Formula; Space group; Theory; Result
LuMoO4(IO3); P-1; r²SCAN+D4; cell volume per atom 16.8 Å³ per atom
Na3AsF6; C2/m; HSE06 hybrid DFT; computed E_gap 6.56 eV
Tl2AgGaF6; R-3; r²SCAN+rVV10; "shear modulus 7 GPa; Young's modulus E 21 GPa"
CaNi5GeSi2; Cmcm; r2SCAN meta-GGA; magnetic moment 0.00 μ_B/atom